Calculated properties

isolated W(ads) at step B (triangular microfacet) of Mg(0001) by r²SCAN+rVV10 (remark: this method missed its lab check on metal adatoms; functionals disagree on its spin; one such structure, met by chance) -> E_ads (free-atom reference) after it has entered or rearranged the surface -4.998 eV